First-principles data

* cubic zinc-blende Al₀.₆₇Sc₀.₃₃N with Hf substituted on 6.25% of the cation sites and 2.08% of the cation sites left vacant for charge compensation, stress-free, one quasi-random Al28Sc16Hf3N48 cell: HSE06 on r2SCAN+rVV10 geometries (remark: this method missed its lab check) calculated band-gap energy (counting any defect levels) 2.77 eV